compound & symmetry & method & superconducting critical temperature T$_c$ from the isotropic Eliashberg equations [K] \\
\hline
yttrium mercury telluride Y$_3$HgTe$_2$ & Immm, #71 & isotropic Eliashberg theory in r2SCAN & 0.0 \\
CaCuAs2 & Pnma & isotropic Eliashberg theory in r2SCAN & 1.4 \\
RhHgTl$_3$ intermetallic & C2/m, #12 & isotropic Eliashberg theory in PBEsol & 1.1 \\
alpha-Ti$_3$AlC$_2$ & - & isotropic Eliashberg theory in r2SCAN & 0.0 \\
calcium palladium arsenide Ca$_2$Pd$_4$As$_3$ & I-4m2, #119 & isotropic Eliashberg theory in PBEsol & 2.0 \\
In$_3$SiO$_6$ & R-3, #148 & isotropic Eliashberg theory in PBEsol & 2.8 \\
Ti$_4$CN$_3$ & Pm-3m, #221 & isotropic Eliashberg theory in r2SCAN & 5.4 \\
CrB-type ScSi & - & isotropic Eliashberg theory in r2SCAN & 0.0 \\